DFT results

Task: estimate the HSE12s result for Ir2CaB2 (Fddd, orthorhombic).
Answer: density of states within about 0.2 eV of the Fermi energy 0.104 states/eV per atom

Task: estimate the MS-PBEl result for Sn2GePb5 (Cmm2, orthorhombic) (biaxially strained by +3% in the (001) plane).
Answer: density of states within about 0.2 eV of the Fermi energy 0.234 states/eV per atom

Task: estimate the PBEsol result for Sn2Ga (C2/m, monoclinic).
Answer: density of states within about 0.2 eV of the Fermi energy 0.473 states/eV per atom, Fermi-surface average of vF 11.70 10⁵ m/s, direction-averaged Drude plasma frequency 10.10 eV and orientation-averaged ρλ product 6.951 10⁻¹⁶ Ω m²

Task: estimate the PBEsol result for In2NaCsSi2 (P4mm, tetragonal).
Answer: density of states within about 0.2 eV of the Fermi energy 0.168 states/eV per atom, shear modulus (VRH average) 8.78 GPa, VRH-averaged elastic modulus E 23.05 GPa, single-crystal elastic constant C11 48.16 GPa, single-crystal elastic constant C12 26.95 GPa and single-crystal elastic constant C13 10.49 GPa

Q: What does r2SCAN give for NaCl-type zinc(II) selenide?
A: The density of states within about 0.2 eV of the Fermi energy is 0.274 states/eV per atom and the Fermi-surface average of vF is 4.169 10⁵ m/s.

Q: What does TASK give for MoHf2 (C2/m, monoclinic)?
A: The density of states within about 0.2 eV of the Fermi energy is 1.130 states/eV per atom and the Fermi-surface average of vF is 3.886 10⁵ m/s.

Task: estimate the HISS result for GaZnHfSc (P4mm, tetragonal).
Answer: density of states within about 0.2 eV of the Fermi energy 0.258 states/eV per atom and Fermi-surface average of vF 3.728 10⁵ m/s

Q: What does PBEsol give for AsGa2Al2N5 (R3m, rhombohedral)?
A: The density of states within about 0.2 eV of the Fermi energy is 0.435 states/eV per atom.

Task: estimate the GW (G₀W₀@PBE) result for WC-type molybdenum phosphide (biaxially strained by +0.5% in the (0001) plane).
Answer: density of states within about 0.2 eV of the Fermi energy 0.419 states/eV per atom and Fermi-surface average of vF 6.110 10⁵ m/s

Q: What does PBEsol give for LaMg2As2 (P-3m1, trigonal)?
A: The density of states within about 0.2 eV of the Fermi energy is 0.376 states/eV per atom, the shear modulus (VRH average) is 38.89 GPa, the VRH-averaged elastic modulus E is 97.48 GPa, the single-crystal elastic constant C11 is 112.2 GPa, the single-crystal elastic constant C12 is 41.45 GPa and the single-crystal elastic constant C13 is 45.15 GPa.

Task: estimate the r²SCAN+SOC result for Ti4IrAu (P4/mmm) (on the lattice of Ti4IrCu).
Answer: density of states within about 0.2 eV of the Fermi energy 0.448 states/eV per atom

Task: estimate the r2SCAN result for SnMnS4 (P2/m, monoclinic) (+3% shear deformation between [010] and [001]).
Answer: density of states within about 0.2 eV of the Fermi energy 0.044 states/eV per atom, spin polarization ratio near the Fermi energy 35.48 % and highest spin moment of any atom 3.204 μ_B